Simulation summary

* reaction MoH2(EtCp)2* → MoH2(EtCp)* + (EtCp)* on Mo(110) precovered with 1.7 (EtCp) per nm², slab area 1.75 × 10⁻¹⁴ cm² per cell: r2SCAN+rVV10//rev-vdW-DF2 (remark: the same calculation in rev-vdW-DF2 missed its lab check on clean surfaces' barriers; an adsorbate's ring lies on the surface, and has nearly left its metal; only an estimate, as no saddle converged) activation energy from the adsorbed reactant 0.73 eV